{"compound": "BaPt2GeBi", "space_group": "P2_1/m, No. 11", "method": "r²SCAN", "formation energy [eV/atom]": -0.75}
{"compound": "KNa2MnCl6", "space_group": "P1, No. 1", "method": "r²SCAN+U+rVV10", "formation energy [eV/atom]": -1.75}
{"compound": "YW2Si2C", "space_group": "P4/mmm", "method": "r²SCAN", "formation energy [eV/atom]": -0.38}
{"compound": "FePa(PO4)2", "space_group": "P-1, No. 2", "method": "r²SCAN+U", "formation energy [eV/atom]": -2.71}
{"compound": "GeH2SI2", "space_group": "Cmc21", "method": "r²SCAN+rVV10", "formation energy [eV/atom]": -0.18}
{"compound": "IrPdPt3", "space_group": "P-1, No. 2", "method": "r²SCAN", "formation energy [eV/atom]": 0.03}
{"compound": "Ag4Au2Ga", "space_group": "Cmmm, No. 65", "method": "r²SCAN", "formation energy [eV/atom]": -0.01}
{"compound": "BaSc2Bi2S", "space_group": "P4/mmm, No. 123", "method": "r²SCAN+rVV10", "formation energy [eV/atom]": -1.38}